With PBEsol, we obtain for Cu1 Pd1 S4 V2 in P-3m1, No. 164 a density of states within about 0.2 eV of the Fermi level of 0.365 states/eV per atom, a shear modulus (Hill average) of 53.51 GPa, a Young's modulus (Hill average) of 140.1 GPa, an elastic constant C11 of 177.8 GPa, an elastic constant C12 of 48.14 GPa and an elastic constant C13 of 73.29 GPa.

Calculations on Se6 Ta1 Ti1 Zr1 in P3m1, No. 156 with optB88-vdW yield a density of states within about 0.2 eV of the Fermi level of 0.402 states/eV per atom.

Calculations on ZrGaAl2 in I4/mmm with r²SCAN yield a density of states within about 0.2 eV of the Fermi level of 0.287 states/eV per atom and a mean Fermi velocity of 7.268 10⁵ m/s.

Calculations on hcp potassium in P63/mmc, No. 194 with r²SCAN-L yield a density of states within about 0.2 eV of the Fermi level of 0.764 states/eV per atom and a mean Fermi velocity of 7.808 10⁵ m/s.

Calculations on L12 Fe3Pt (+3% (111) biaxial strain, out-of-plane dimension fixed) with SCAN yield a density of states within about 0.2 eV of the Fermi level of 0.743 states/eV per atom, a mean Fermi velocity of 3.317 10⁵ m/s, a spin polarisation near the Fermi level of -73.44 % and a largest spin moment on one atom of 3.120 μB. Experimentally, unstrained Fe3Pt (Cu3Au type, Pm-3m) has an ordered moment of 2.7 μB (for Fe, 4.2 K, atomically ordered).

With r²SCAN, we obtain for Ag4 Au1 Cu1 in C2/m, No. 12 a density of states within about 0.2 eV of the Fermi level of 0.260 states/eV per atom.

With r²SCAN+SOC, we obtain for Hf1 Lu3 Pd4 in Cm, No. 8 (+0.8% uniaxial strain parallel to [001]) a density of states within about 0.2 eV of the Fermi level of 0.547 states/eV per atom.

Calculations on Ag1 Ru3 Ti4 in Pmmm, No. 47 with WC yield a density of states within about 0.2 eV of the Fermi level of 0.697 states/eV per atom.

With LDA, we obtain for Ag1 Mg1 Ru1 Si1 in F-43m, No. 216 a density of states within about 0.2 eV of the Fermi level of 0.497 states/eV per atom and a mean Fermi velocity of 5.977 10⁵ m/s.

Calculations on Ag1 Ba1 Ga1 Zn2 in Imm2, No. 44 (P = 2 GPa) with vdW-DF3-opt1 yield a density of states within about 0.2 eV of the Fermi level of 0.494 states/eV per atom.

Calculations on Cu3 Ir4 Pb2 in P-3m1, No. 164 with HISS yield a density of states within about 0.2 eV of the Fermi level of 0.379 states/eV per atom.

Calculations on Cu1 Nb1 Zn1 in P-6m2, No. 187 with vdW-DF3-opt1 yield a density of states within about 0.2 eV of the Fermi level of 0.625 states/eV per atom and a mean Fermi velocity of 3.391 10⁵ m/s.

Calculations on Ca1 Ge1 in Cmcm, No. 63 with LDA yield a density of states within about 0.2 eV of the Fermi level of 0.457 states/eV per atom and a mean Fermi velocity of 4.050 10⁵ m/s.

Calculations on C1 Mo1 N1 Nb1 in R3m, No. 160 with optB86b-vdW yield a density of states within about 0.2 eV of the Fermi level of 0.424 states/eV per atom and a mean Fermi velocity of 4.839 10⁵ m/s.

Calculations on Ag3 Pd1 Sc4 in P4/mmm, No. 123 with r²SCAN yield a density of states within about 0.2 eV of the Fermi level of 0.728 states/eV per atom.

With SOGGA, we obtain for cubic scandium nitride (+3% uniaxial strain parallel to [111]) a density of states within about 0.2 eV of the Fermi level of 0.035 states/eV per atom, an energy relative to the unstrained cell of 12.28 meV/atom and a uniaxial stress, positive in tension of 12.09 GPa.

Calculations on Hf7 Ir1 in I4/mmm, No. 139 with LDA yield a density of states within about 0.2 eV of the Fermi level of 1.271 states/eV per atom.

Calculations on CuTe2 in Pnnm with MS0 yield a density of states within about 0.2 eV of the Fermi level of 0.564 states/eV per atom.

With HSE06, we obtain for As2 Ni1 Sc1 Sr1 in I-4m2, No. 119 a density of states within about 0.2 eV of the Fermi level of 0.528 states/eV per atom.

Calculations on In1 Ni2 Ta1 in Fm-3m, No. 225 with PBEsol yield a density of states within about 0.2 eV of the Fermi level of 0.574 states/eV per atom, a mean Fermi velocity of 3.607 10⁵ m/s, a shear modulus (Hill average) of 60.31 GPa, a Young's modulus (Hill average) of 164.1 GPa, an elastic constant C11 of 234.7 GPa and an elastic constant C12 of 176.9 GPa.

With vdW-DF3-opt1, we obtain for Cd2 Hg1 Mg1 Te4 in P2/m, No. 10 a density of states within about 0.2 eV of the Fermi level of 0.415 states/eV per atom.

Calculations on MgZr3As in Pm-3m with MS2 yield a density of states within about 0.2 eV of the Fermi level of 0.723 states/eV per atom.

With AM05, we obtain for Ni3In2Ge in P6/mmm (on the lattice of Ni3In2Sn) a density of states within about 0.2 eV of the Fermi level of 0.640 states/eV per atom and a largest spin moment on one atom of 0.000 μB.

Calculations on N1 Nb2 Zr1 in P4/nmm, No. 129 with TM (remark: doubtful: the average over energy may be far from the value at the Fermi level itself, and can even change the other way) yield a density of states within about 0.2 eV of the Fermi level of 0.737 states/eV per atom.

With LDA, we obtain for Ge2 Hg1 Ni1 Y1 in I-4m2, No. 119 a density of states within about 0.2 eV of the Fermi level of 0.246 states/eV per atom.

Calculations on Ge1 In1 Te2 in R-3m, No. 166 with LDA yield a density of states within about 0.2 eV of the Fermi level of 0.405 states/eV per atom and a mean Fermi velocity of 7.694 10⁵ m/s.

With r²SCAN, we obtain for Al1 Sn1 Zn1 in P63mc, No. 186 a density of states within about 0.2 eV of the Fermi level of 0.317 states/eV per atom, a Drude plasma energy (mean over directions) of 6.601 eV, a Drude plasma energy (in the basal plane) of 6.694 eV, a Drude plasma energy (along c) of 6.410 eV, a resistivity times mean free path, ρλ (mean over directions) of 12.46 10⁻¹⁶ Ω m² and a resistivity times mean free path, ρλ (in the basal plane) of 12.05 10⁻¹⁶ Ω m².

Calculations on Hf3 Si2 in P4/mbm, No. 127 with HSE03 yield a density of states within about 0.2 eV of the Fermi level of 0.534 states/eV per atom.

With vdW-DF3-opt2, we obtain for niobium diboride (NbB2) in I41/amd, No. 141 a density of states within about 0.2 eV of the Fermi level of 0.338 states/eV per atom.

With LDA, we obtain for Co2 Si2 Sr1 in I4/mmm, No. 139 (at the lattice parameters of SrCo2Ge2) a density of states within about 0.2 eV of the Fermi level of 0.709 states/eV per atom.

With HSE06, we obtain for Al3 Au4 in I4/mmm, No. 139 (under +5.4% shear between [110] and [001]) a density of states within about 0.2 eV of the Fermi level of 0.105 states/eV per atom, an energy relative to the unstrained cell of 7.998 meV/atom and a shear stress of 3.073 GPa.

With r²SCAN, we obtain for Si1 Y2 in R-3m, No. 166 a density of states within about 0.2 eV of the Fermi level of 0.914 states/eV per atom and a mean Fermi velocity of 2.653 10⁵ m/s.